Computed values

Within r2SCAN+rVV10, the etch step (*Ge)2(*GeH)GeH + MeOH(g) → (*Ge)2(*GeH)Ge(OCH3) + H2(g) (MeOH replacing H) on dimerized Ge(100)-(2×1) with one terminal Ge-H bond per dimer atom (1.28 nm² cell) is found to have a length of the new germanium–oxygen bond in the reaction product of 1.80 Å.